r2SCAN+rVV10 gives MoCl5 adsorbed on pristine Rh(111) (0.99 nm² cell) (remark: r2SCAN+rVV10's magnetism here may be an artefact) a molecular adsorption energy (negative if bound) of -5.09 eV.